Calculated properties

Within r2SCAN-D4/SMD//B3LYP-D4, the reaction Si(OSiH$_3$)F$_2$-OSiH$_3$ + HF + HCl (aq, Si-O cleavage, SiO$_2$ cluster model) (3 further explicit waters, etchant at 1 mol/L, its parts already together, associative path) (remark: this method missed its lab check) is found to have a ΔG of the product complex vs. separated reactants (25 °C) of 33.5 kJ mol⁻¹.